DFT results

Crystal & Symmetry & Case & Functional & Remark & Energy of formation [eV per atom] \\
\hline
AgCaSi$_2$Zn & F222 & F222-type ordering & PBEsol & - & -0.36 \\
ZnCN2 & I-42d & - & LDA & - & -0.27 \\
CaHfLa$_2$O$_6$ & P$\bar{6}$m2 & - & PBEsol & - & -3.30 \\
Al$_4$FeSc$_2$Sn$_2$ & I4/mmm & - & TM & - & -0.47 \\
O$_5$Zr$_3$ & C2/c & - & HSE06 & doubtful: it includes the strain energy of another functional's geometry & -3.23 \\
N$_2$TeZr$_2$ & P6$_3$/mmc & - & PBEsol & - & -1.56 \\
Au$_2$Zr$_3$ & I4/mmm & - & PET-MAD-S 1.6 (machine-learned potential) & - & -0.44 \\
CuGa$_2$Te$_4$ & P$\bar{4}$2m & - & PBEsol & - & -0.19 \\
Sr5Bi2OSe & P4/mmm & - & r2SCAN+rVV10 & - & -1.84 \\
ordered Cu$_2$ZnSi$_{0.5}$Ge$_{0.5}$S$_4$ & Amm2 & - & LDA & doubtful: it includes the strain energy of another functional's geometry & -0.61 \\
CdGa$_4$Sb$_4$Se & Cm & - & r2SCAN+D3(BJ) & doubtful: it includes the strain energy of another functional's geometry & -0.30 \\
AlBiCl$_6$ & R$\bar{3}$ & - & HSE06 & - & -1.23 \\
CrPV & P$\bar{3}$1m & - & SevenNet-l3i5 (machine-learned potential) & doubtful: it relaxed to a cell whose proportions differ from the given one's by over 8% & -0.33 \\
AlC$_2$OTi$_4$ & P$\bar{6}$m2 & - & r2SCAN+rVV10 & - & -1.44 \\
Mn2CrGeS6 & R3 & - & GAM & doubtful: it includes the strain energy of another functional's geometry & -0.29 \\
SeTe$_2$ & P$\bar{3}$m1 & - & PET-MAD-S 1.6 (machine-learned potential) & doubtful: it includes the strain energy of another functional's geometry & 0.07 \\